First-principles data

When zirconium at the coincidence-lattice interface of copper (111) with the nitrogen-terminated (0001) face of WC-type TaN (A = 0.66 nm² per solute, coincidence lattice of 4:3 surface meshes, azimuthal rotation 30°, TaN strained by -0.6% and -0.6%) is calculated with DFT (r2SCAN) (remark: this method missed its lab check; an idealized interface, with no sites tried inside the TaN; the two sides sheared, so it depends on the coverage; the fracture surfaces are metastable), the Rice-Wang change in work of separation per solute atom, solute on the TaN fracture surface (negative if embrittling) is -1.51 eV and the ΔW_sep (solute on the TaN fracture surface) is -0.36 J m-2. We ran DFT (PBEsol) on Cl substituting for Si at the coincidence interface of tetragonal WSi2(110) with Ta-terminated WC-type TaN(0001) (A = 0.71 nm² per solute, coincidence lattice of 4:9 surface meshes, azimuthal rotation 0.2°, TaN strained by 3.1% and 2.3%) (remark: the same calculation in r2SCAN missed its lab check; an idealized interface, with no sites tried inside the TaN; the conductor would break within itself first) and found that its Rice-Wang change in work of separation per solute atom, solute on the TaN fracture surface (negative if embrittling) is -4.52 eV. We ran RPBE on carbon at the coincidence-lattice interface between Cu(111) and the Al-terminated (0001) face of wurtzite-structure AlN (A = 0.72 nm² per solute, coincidence lattice of 13:9 surface meshes, azimuthal rotation 13.9°, AlN strained by -2.2% and -2.2%) (remark: the same calculation in r2SCAN missed its lab check; an idealized interface, with no sites tried inside the AlN; the conductor would break within itself first) and found that its Rice-Wang ΔW_sep per solute, solute retained on the cleaved Cu surface (< 0 embrittling) is 0.41 eV. We ran DFT (PBEsol) on Te at the Σ5 (210)[001] symmetric tilt grain boundary in fcc Cu (one solute atom per 0.86 nm²) (remark: only its sign in r2SCAN was checked against measurements) and found that its ΔW_sep per solute atom (Rice-Wang), as-cleaved solute site, negative for embrittlement is -2.10 eV. We ran RPBE on B on the Si site at the (131) twin boundary in C54 TiSi2 (area per solute 0.73 nm², axis convention a < b < c) (remark: not checked against measurements) and found that its Rice-Wang ΔW_sep per solute, most favorable free-surface site on either side of the fracture (< 0 embrittling) is -0.14 eV. When Al at the coincidence interface of Cu(111) with β-Si3N4(0001) (one solute atom per 0.50 nm², matched at 9:1 surface cells, rotated by 0°, Si3N4 strained by -0.3% and -0.3%) is calculated with RPBE (remark: the same calculation in r2SCAN missed its lab check; an idealized interface, with no sites tried inside the Si3N4; the conductor would break within itself first; the fracture surfaces are metastable; includes a transfer of charge that parted faces wouldn't have), the Rice-Wang change in work of separation per solute atom, solute on the Si3N4 fracture surface (negative if embrittling) is 0.59 eV. We ran DFT (r2SCAN) on C at the Mo(001)/TiN(001) coincidence interface (A = 0.79 nm² per solute, coincidence lattice of 8:9 surface meshes, azimuthal rotation 45°, TiN strained by -0.7% and -0.7%) (remark: this method missed its lab check; an idealized interface, with no sites tried inside the TiN) and found that its Rice-Wang ΔW_sep per solute, solute retained on the cleaved Mo surface (< 0 embrittling) is -0.54 eV and its change in work of separation per unit area (solute on the Mo fracture surface) is -0.11 J m-2. When Ti at the (10-12)[1-210] symmetric tilt grain boundary in hcp Ru (one solute atom per 0.69 nm²) is calculated with DFT (PBEsol) (remark: only its sign in r2SCAN was checked against measurements), the Rice-Wang ΔW_sep per solute, most favorable free-surface site on either side of the fracture (< 0 embrittling) is -0.26 eV. We ran RPBE on S replacing Al at the coincidence interface between Al3Sc(111) and Ru(0001) (0.87 nm² of interface per solute atom, supercell with 3:13 surface cells, rotation angle 16.1°, in-plane strains in Ru of 2.7% and 2.7%) (remark: the same calculation in r2SCAN missed its lab check; an idealized interface, with no sites tried inside the Ru; the two sides sheared, so it depends on the coverage; the conductor would break within itself first) and found that its Rice-Wang ΔW_sep per solute, solute retained on the cleaved Ru surface (< 0 embrittling) is -1.30 eV. When interstitial O at the coincidence interface of C54 TiSi2(001) with Ru(0001) (0.79 nm² of interface per impurity atom, 1:3 surface cell coincidence, in-plane misorientation 29.9°, Ru slab strained by 2% and 1.4%, a axis shortest and c axis longest) is calculated with DFT (PBEsol) (remark: the same calculation in r2SCAN missed its lab check; an idealized interface, with no sites tried inside the Ru; the conductor would break within itself first), the Rice-Wang change in work of separation per solute atom, solute on the TiSi2 fracture surface (negative if embrittling) is -2.29 eV. When sulfur substituted for silicon at the (112)[1-10] symmetrical tilt grain boundary in C11b-structured MoSi2 (areal solute density 1/0.82 nm⁻²) is calculated with RPBE (remark: not checked against measurements), the Rice-Wang ΔW_sep per solute, most favorable free-surface site on either side of the fracture (< 0 embrittling) is -1.95 eV. We ran DFT (PBEsol) on N at the Σ5 (001) twist grain boundary in bcc Mo (one solute atom per 0.99 nm²) (remark: only its sign in r2SCAN was checked against measurements) and found that its ΔW_sep per solute atom (Rice-Wang), as-cleaved solute site, negative for embrittlement is -0.12 eV. When titanium at the coincidence interface joining Ru(0001) to bcc Ta(110) (0.76 nm² of interface per solute atom, supercell with 6:5 surface cells, rotation angle 19.5°, in-plane strains in Ta of 0.2% and -1.8%) is calculated with DFT (r2SCAN) (remark: this method missed its lab check; an idealized interface, with no sites tried inside the Ta; the conductor would break within itself first), the Rice-Wang ΔW_sep per solute, solute retained on the cleaved Ta surface (< 0 embrittling) is 1.69 eV and the change in work of separation per unit area (solute on the Ta fracture surface) is 0.36 J m-2. We ran RPBE on Sn substituting for Al at the Σ3 (112)[1-10] symmetric tilt grain boundary in CsCl-type NiAl (one solute atom per 0.80 nm²) (remark: not checked against measurements) and found that its Rice-Wang ΔW_sep per solute, most favorable free-surface site on either side of the fracture (< 0 embrittling) is -1.65 eV. We ran RPBE on Cl substituting for Al at the Σ3 (112)[1-10] symmetric tilt grain boundary in CsCl-type RhAl (one solute atom per 0.87 nm²) (remark: not checked against measurements) and found that its Rice-Wang ΔW_sep per solute, most favorable free-surface site on either side of the fracture (< 0 embrittling) is -3.86 eV. We ran DFT (r2SCAN) on Cl substituting for Si at the coincidence interface of Si-terminated CoSi2(111) with Ti(0001) (one solute atom per 0.86 nm², matched at 7:12 surface cells, rotated by 10.9°, Ti strained by -2.2% and -2.2%) (remark: this method missed its lab check; an idealized interface, with no sites tried inside the Ti; the partner has distorted; the fracture surfaces are metastable; the host has moments that may be an artifact; the interface was relaxed in a higher electronic state; the conductor would break within itself first) and found that its Rice-Wang ΔW_sep per solute, solute retained on the cleaved Ti surface (< 0 embrittling) is -2.72 eV and its change in work of separation per unit area (solute on the Ti fracture surface) is -0.51 J m-2.